MgInSb (space group Pnma); r2SCAN+rVV10; theoretical spin-orbit-corrected direct band-gap energy: 0.61 eV
tetragonal SrPbZn₂F₈ (space group I-4); r²SCAN; theoretical spin-orbit-corrected direct band-gap energy: 5.11 eV